Simulation summary

## additional iridium atom in the amorphous ZrSiO₄ matrix, +2 charge state, Fermi level at the middle of the gap, averaged over supercells using the most stable site in each
HSE06 on r²SCAN geometries results
remark: not checked against measurements; a learned potential made the glass
incorporation energy relative to an isolated Ir atom: -3.66 eV

## MgAl₂O₄ with an amorphous structure, one H2O molecule, deepest energy well in a single cell, centered 1.85 Å from the closest atom of the undisturbed matrix, with a closest contact of 1.48 Å between H and O
r²SCAN on r²SCAN+rVV10 geometries results
remark: not checked against measurements; a learned potential made the glass; bonds of the glass change; for the intact gas, which may also react with the glass
incorporation energy E_inc (free-gas reference, negative means bound): -0.05 eV

## AuAl2 (space group Fm-3m), Ir on Au's site
PBEsol on r²SCAN geometries results
remark: not checked against measurements
solution energy of Ir relative to bulk Ir and bulk Au: -0.89 eV

## extra iridium atom in amorphous SiOₓ where x = 1.75, +3 charge state, Fermi level at the middle of the gap, averaged over supercells using the most stable site in each
PBEsol on r²SCAN geometries results
remark: not checked against measurements; the glass is a bond-switching model
E_sol vs. bulk Ir: 8.24 eV
incorporation energy relative to an isolated Ir atom: -0.13 eV

## Y₂Si₂O₇ with an amorphous structure, one Kr atom, deepest energy well in a single cell, centered 2.44 Å from the closest atom of the undisturbed matrix, with a closest contact of 2.82 Å between Kr and O
rev-vdW-DF2 on r²SCAN+rVV10 geometries results
remark: not checked against measurements; a learned potential made the glass; bonds of the glass change
incorporation energy E_inc (free-gas reference, negative means bound): 0.91 eV

## ZrB₂ (space group P6/mmm), Ge at the Zr position (GeZr)
PBEsol on r²SCAN geometries results
remark: not checked against measurements; may not be converged with the cell's size
solution energy of Ge relative to bulk Ge and bulk Zr: 6.19 eV

## Ta₅N₆ (space group P6₃/mcm), C bound to the N vacancy, 5 Ta and 1 N around C, counting the energy to form the vacancy, diamond as the C source, removed N placed in a pure N reservoir
r2SCAN meta-GGA results
remark: not checked against measurements; the real crystal is probably full of vacancies, unlike this ideal one
solution energy E_sol excluding zero-point energy: 1.02 eV

## additional aluminum atom in the amorphous La₂Hf₂O₇ matrix, +1 charge state, Fermi level at the middle of the gap, averaged over supercells using the most stable site in each
r2SCAN meta-GGA results
remark: not checked against measurements; a learned potential made the glass; charge or spin leaves the guest in some cells
E_sol vs. bulk Al: -0.49 eV
incorporation energy relative to an isolated Al atom: -4.08 eV

## V2N (space group P-31m), Fe on N's site, the lowest of the inequivalent sites, rich limits set by the pure elements or spontaneous vacancies, ignoring other compounds
r2SCAN meta-GGA results
remark: not checked against measurements
solution energy of Fe under V-rich conditions, relative to bulk Fe: 2.69 eV
solution energy of Fe under N-rich conditions, relative to bulk Fe: 5.98 eV

## NbB₂ (space group P6/mmm), O interstitial defect (Oᵢ), ground-state configuration, O adjacent to 2 B, O₂ gas as the O reservoir
RPBE on rescaled r²SCAN geometries results
remark: not checked against measurements; the real crystal is probably full of vacancies, unlike this ideal one
solution energy E_sol excluding zero-point energy: 2.14 eV
impurity solution energy after r2SCAN zero-point correction: 2.22 eV

## Ti₂CN (space group I4₁/amd), O bound to the Ti vacancy, O neighboring 5 Ti, matrix C moved off the regular sites, counting the energy to form the vacancy, H₂O as O source and H₂ as by-product, removed Ti sent to its elemental reservoir
r²SCAN+rVV10 on rescaled r²SCAN geometries results
remark: not checked against measurements
solution energy E_sol excluding zero-point energy: 4.71 eV
impurity solution energy after r2SCAN zero-point correction: 4.48 eV

## interstitial Ag in porous organosilicate glass (SiCOH) (methyl:Si ratio 2:3), total cell charge 0, mean over cells of the lowest-energy site
r²SCAN+rVV10 on r²SCAN geometries results
remark: not checked against measurements; the glass is a bond-switching model
E_sol vs. bulk Ag: 2.69 eV
incorporation energy relative to an isolated Ag atom: -0.48 eV

## CoSi2 (space group Fm-3m), Pd on Co's site, rich limits set by the pure elements or spontaneous vacancies, ignoring other compounds
RPBE on r²SCAN geometries results
remark: not checked against measurements
solution energy of Pd under Co-rich conditions, relative to bulk Pd: 0.61 eV
solution energy of Pd under Si-rich conditions, relative to bulk Pd: -0.63 eV

## additional platinum atom in the amorphous Ni₅₅W₄₅ matrix, inserted into the largest voids, then relaxed, average over sites
PBEsol on r²SCAN geometries results
remark: not checked against measurements; a learned potential made the glass
E_sol vs. bulk Pt: -0.66 eV

## TaC (space group Fm-3m), Pd on Ta's site, rich limits set by the pure elements or spontaneous vacancies, ignoring other compounds
r2SCAN meta-GGA results
remark: not checked against measurements
solution energy of Pd under Ta-rich conditions, relative to bulk Pd: 3.84 eV
solution energy of Pd under C-rich conditions, relative to bulk Pd: 3.21 eV

## an extra Mn atom in amorphous Si2N2O, charge 0, mean over cells' lowest sites
DD-PBE0 on r²SCAN geometries results
remark: not checked against measurements; a learned potential made the glass; the guest binds to a flaw of the glass in some cells; the glass settled further in some cells; this method may prefer other sites
incorporation energy relative to an isolated Mn atom: -1.99 eV